Calculated properties

Task: estimate the HSE06 result for Zn2SnSiAs4 (I-42m) (at p = 0.5 GPa).
Answer: calculated band gap 0.76 eV